Calculated properties

compound & symmetry & theory & remark & calculated band gap on the k-point mesh, which may exceed the true gap (0 if below 0.1 eV) [eV] \\
\hline
orthorhombic EuEr$_{2}$S$_{4}$ & Pnma, no. 62 & PBE+U & 4f levels left out & 1.29 \\